First-principles data

Crystal, Space group, Method, Modulus of rigidity [GPa], Tensile modulus [GPa], Poisson's ratio, Crystal density [g/cm^3], Incompressibility K [GPa], Ranganathan–Ostoja-Starzewski anisotropy index
BaAgIn3 intermetallic, "Cmcm, #63", DFT-r2SCAN, 21.4, 55.6, 0.30, 6.94, 46.0, 0.62
MgPt5Si, P4/mmm, DFT-r2SCAN, 84.9, 225, 0.32, 15.9, 211, 0.41
Sr3PdAl3Si2, P-62m, DFT-r2SCAN, 38.4, 95.2, 0.24, 4.13, 59.9, 0.77
K2PtC4N4Br2, "P21/c, #14", DFT-r2SCAN, 8.0, 20.2, 0.27, 3.32, 13.4, 1.0
calcium scandium nickel phosphide CaScNi2P2, "P-3m1, #164", DFT-r2SCAN, 58.8, 151, 0.28, 4.52, 110, 0.29
DyNiAl4 intermetallic, "Cmcm, #63", DFT-r2SCAN, 66.6, 164, 0.23, 5.37, 101, 0.34
D024 TiPt3, P63/mmc, DFT-r2SCAN, 114, 297, 0.31, 17.4, 259, 0.12
barium cobalt silicide Ba3Co4Si16, "I4/mmm, #139", DFT-r2SCAN, 20.4, 57.4, 0.41, 4.61, 101, 5.8
C21H21OP, "R3, #146", r2SCAN+rVV10, 3.8, 10.2, 0.35, 1.29, 11.5, 2.7
titanium niobium indium carbide Ti4Nb2In2C, "I4/mmm, #139", DFT-r2SCAN, 73.1, 188, 0.29, 6.87, 147, 0.28
palladium zinc antimonide Pd7ZnSb2, "I4/mmm, #139", DFT-r2SCAN, 40.7, 112, 0.37, 10.1, 144, 1.1
La3PdPt2In3 intermetallic, "P-62m, #189", DFT-r2SCAN, 31.8, 85.3, 0.34, 9.65, 88.5, 0.59
hafnium titanium nickel silicide Hf2TiNi4Si4, "Immm, #71", DFT-r2SCAN, 118, 292, 0.24, 8.37, 186, 0.07
Ti2Bi2Sr2OF2, "I4/mmm, #139", DFT-r2SCAN, 39.7, 99.7, 0.25, 6.72, 64.6, 0.43
BaCu3 intermetallic, "R-3m, #166", DFT-r2SCAN, 21.8, 57.9, 0.33, 6.38, 55.2, 3.0
Ca2Pd2Al intermetallic, "C2/c, #15", DFT-r2SCAN, 30.7, 79.8, 0.30, 4.91, 66.3, 0.24
rubidium copper chloride Rb3CuCl5, "Ibam, #72", r2SCAN+rVV10, 9.4, 23.7, 0.26, 3.12, 16.5, 0.46
FeRhIr intermetallic, "P3m1, #156", DFT-r2SCAN, 112, 292, 0.31, 14.4, 252, 1.0
MoSrON2, "P1, #1", DFT-r2SCAN, 67.3, 171, 0.27, 5.78, 118, 1.2
Sm3MnGaS7, P63, DFT-r2SCAN, 34.9, 88.4, 0.27, 5.12, 62.9, 0.35
sodium yttrium hafnium sulfide Na3Y3HfS8, "R-3m, #166", DFT-r2SCAN, 29.9, 73.1, 0.22, 3.61, 41.3, 0.80
Sc5Ni2Si, I4/mcm, DFT-r2SCAN, 29.5, 79.6, 0.35, 4.15, 87.7, 0.93
calcium gallium germanide Ca2GaGe2, "P4/mbm, #127", DFT-r2SCAN, 35.0, 85.8, 0.23, 4.36, 52.1, 1.5
BaCaGa intermetallic, "I4mm, #107", DFT-r2SCAN, 14.5, 35.5, 0.22, 3.77, 20.8, 0.45